Simulation summary

Task: estimate the r²SCAN+D4 result for H₂Si₂O₃ (#37).
Answer: energy cost of exfoliation per unit area (ΔE_exf) 10.5 meV Å⁻² and E_exf (no vdW term) 2.6 meV Å⁻²

Q: What does r²SCAN+rVV10 give for ordered Mg₀.₅Cd₀.₅Te (#122)?
A: The B0 is 40 GPa.

Task: estimate the r²SCAN+U result for BaLaCuTiO₆ (#123).
Answer: mass density 6.56 g/cm^3, energy relative to competing phases 16 meV atom⁻¹ and DOS at the Fermi level 0.05 per eV per atom

Q: What does DFT (r2SCAN) give for a neutral O vacancy in Ca4Ru6O19 (I23)?
A: The change in total supercell magnetisation on introducing a vacancy is 1.99 μ_B.

Q: What does DFT (r2SCAN) give for sanmartinite (ZnWO₄)?
A: The computed energy gap is 3.3 eV.

Q: What does DFT (r2SCAN) give for LiTaIr₃ (#166)?
A: The shear modulus is 88 GPa and the E-modulus is 230 GPa.

Task: estimate the hybrid DFT (HSE06) result for U(HPO₃)₂ (#164).
Answer: computed energy gap 3.3 eV

Task: estimate the DFT (r2SCAN) result for the (111) surface of Hf6Ge11 (P1).
Answer: surface energy 1.4 J m⁻²

Q: What does DFT (r2SCAN) give for Rh₃GaSb (#129)?
A: The E_form is -0.5 eV atom⁻¹.

Q: What does hybrid DFT (HSE06) give for cubic K₂Sn₂O₃?
A: The magnetic moment per atom is 0.0 Bohr magnetons per atom.

Task: estimate the DFT (r2SCAN) result for a (111̄)-oriented Sr₂La₂Mg₂TaSbO₁₂ surface (#4) (remark: may be polar).
Answer: surface energy 1.5 J m⁻²

Task: estimate the DFT (r2SCAN) result for Li₇Au₂ (#164).
Answer: B0 33 GPa

Q: What does DFT-PBEsol give for Zr₄SnB₂N₂ (#187)?
A: The mass density is 7.33 g/cm^3, the energy relative to competing phases is 56 meV atom⁻¹ and the DOS at the Fermi level is 0.42 per eV per atom.

Q: What does DFT (r2SCAN) give for BaPbAl4O2(BO3)4 (P-1)?
A: The V/N is 13 Å^3/atom.

Q: What does RPBE give for a (001)-oriented Ba₃HfTi₂N₆ surface (#12)?
A: The adsorption energy of atomic carbon at the GGA-RPBE level is 2.79 eV.

Q: What does DFT (r2SCAN) give for LiAu₂ (#63)?
A: The computed energy gap is 0.0 eV.

Task: estimate the r²SCAN+rVV10 result for IrSbS (#31).
Answer: magnetic moment per atom 0.0 Bohr magnetons per atom

Task: estimate the DFT (r2SCAN) result for a (110)-oriented HfTa₃Ni₂ surface (#42) (no spin).
Answer: vacuum work function 4.1 eV

Q: What does PET-MAD, on structures that it relaxed and DFT didn't give for a (0001)-oriented Sr₃Ca₂As₃ surface (#193) (remark: on (0001), N next to Ca and Sr, H to As)?
A: The NH₃ dissociation final-state energy EFS (adjacent fragments, ML potential energies and geometries) is -0.70 eV.

Q: What does r²SCAN+rVV10 give for CuBe2GaTe4 (I-4)?
A: The computed minimum direct band gap is 1.31 eV.

Task: estimate the r²SCANh result for Al₄Ge₃O₁₂ (#18).
Answer: computed energy gap 5.2 eV

Task: estimate the r²SCAN+rVV10 result for Si₂₄O₄₇ (#3).
Answer: V/N 14 Å^3/atom

Task: estimate the HSEsol result for Na₂LiCuTe₂ (#115).
Answer: V/N 23 Å^3/atom

Task: estimate the DFT (r2SCAN) result for ordered Mg₀.₅Cd₀.₅GeAs₀.₅P₁.₅ (#1).
Answer: optical dielectric constant calculated with r2SCAN 9.93

Task: estimate the DFT-PBEsol result for a neutral O vacancy in BaZn2(AsO4)2 (R-3) (O-rich).
Answer: E_form 2.0 eV

Q: What does DFT (r2SCAN) give for the (10-1) surface of Ba2Cu2ThSe5 (C2/m)?
A: The surface energy is 0.3 J m⁻².

Q: What does DFT (r2SCAN) give for Th3Be2GaSi4 (P-3m1)?
A: The E_form is -0.5 eV atom⁻¹.

Q: What does DFT (r2SCAN) give for Li₂BiSbO₆ (#17)?
A: The mass density is 6.35 g/cm^3, the energy relative to competing phases is 17 meV atom⁻¹ and the E_coh is 4.09 eV atom⁻¹.

Task: estimate the DFT (r2SCAN) result for Zr₆Pt₇Ga₁₆ (#225).
Answer: mass density 10.27 g/cm^3, energy relative to competing phases 130 meV atom⁻¹, E_coh 4.77 eV atom⁻¹ and DOS at the Fermi level 0.53 per eV per atom

Task: estimate the RPBE result for a (112̄0)-oriented Ni₂Ga₂Ge surface (#164).
Answer: energy of adsorption of CO (GGA-RPBE) -0.88 eV

Task: estimate the DFT (r2SCAN) result for Ca9W2O9 (I4/mmm).
Answer: E_form -2.8 eV atom⁻¹

Q: What does DFT (r2SCAN) give for the (11-21) surface of Ti9O2N4 (P-3c1)?
A: The surface energy is 2.5 J m⁻².